Calculated properties

compound  symmetry  system  theory  remark  result
RbAlTe2  I4/mcm  -  r2SCAN+rVV10  -  modulus of rigidity (G) 14.7 GPa; Young's modulus 36.2 GPa
Zr3AlC4  Pm-3m  -  r²SCAN  -  min ω_opt(Γ) 181 cm-1; highest zone-centre vibrational wavenumber excluding the longitudinal-optical (LO) shift 558 cm-1
GeSCl2  Pnna  -  r²SCAN  -  atomic volume 31 Å³/atom
ZnIn2S4  R3m  -  r2SCAN's bands fitted to HSE06's (with spin-orbit coupling)  -  E_CBM − E_VBM of the bands used (HSE06+SOC) 1.07 eV
Cd3ZnSe4  I-42m  temperature: 300  r²SCAN  -  κ_L along the highest-κ direction at 300 K (r2SCAN, BTE) 5.54 W/(m K); direction-averaged phonon thermal conductivity of the isotopically pure crystal at 300 K from the Boltzmann transport equation with r2SCAN 5.51 W/(m K); four-phonon (4ph) share of scattering among the phonons responsible for heat transport at 300 K from the Peierls–Boltzmann equation in r2SCAN 21.6 %; cutoff MFP giving half of the total lattice thermal conductivity at 300 K by the BTE with the r2SCAN meta-GGA 159.7 nm; BTE-calculated LTC along the a axis at 300 K using r2SCAN 5.54 W/(m K); lattice contribution to the thermal conductivity along b at 300 K (Boltzmann transport, r2SCAN meta-GGA) 5.54 W/(m K)
PbPdF4  I4/mcm  -  optB86b-vdW  -  total magnetic moment per atom 0.0 μB/atom
Y2MoTe3O12  Pnma  -  r2SCAN+rVV10  -  ΔE_f -2.2 eV/atom
chalcopyrite MgSnAs2  I-42d  temperature: 300  GGA-PBEsol  -  phonon contribution to the thermal conductivity along c at 300 K (Peierls–Boltzmann equation, GGA-PBEsol) 9.29 W/(m K)
Sr3CaIr2O9  P-3m1  (11-21) surface  r²SCAN  perhaps lowered by a distortion  surface energy σ 1.1 J m⁻²
CaGeF6  R-3  -  PBEsol, with HSE06's band energies  -  percentage of hole resistivity due to acoustic phonon scattering (rounded to the nearest 5%) 20 %; momentum relaxation time τ_m for holes 1 fs; hole mobility parallel to the c axis of a uniaxial crystal 0.0 cm2/V·s; hole mobility μ_h along the most favorable axis, calculated with full matrix elements 0.0 cm2/V·s; absolute value of the Seebeck coefficient S at p = 10¹⁸ cm⁻³ (p-type, same model) 880 μV/K; hole density-of-states effective mass (HSE06 bands) 37.97 m_e
FeCo8  I4/mmm  -  r²SCAN  -  ρ_calc 8.94 g/cm^3; energy of cohesion 4.70 eV/atom; density of states at the Fermi level 0.71 per eV per atom
TiV2O4  Fd-3m  -  r2SCAN+U, with HSE06's ε∞  -  static dielectric constant κ 10